First-principles data

| Compound | Symmetry | System | Theory | me* [m₀] |
|---|---|---|---|---|
| GeSi2N4 | Cc | under uniaxial strain of +1% in the [010] direction, other dimensions fixed | LDA | 0.54 |